DFT results

r2SCAN predicts that WBiSbO6 [C2] has an ε_inf of 5.28, an ionic dielectric constant of 17.9, a RI of 2.30, a n_max − n_min of 0.070, a reflectance in the transparent region below the gap of 0.155 and an electronic polarizability of 17.9 Å³ per formula unit.

r2SCAN predicts that CaTe3O8 [C2/c] (T/K = 600) has a third-order force as a percentage of the second-order force for classical thermal displacements of 19, a percentage of the inverse lifetime of heat-carrying phonons due to four-phonon collisions of 9 and a percent of lattice heat conduction due to interband phonon tunneling of 26.